Computed values

Crystal  Space group  Functional  Calculated smallest direct gap [eV]
Ag$_2$SiTe$_3$  C2/c, no. 15  HISS  0.951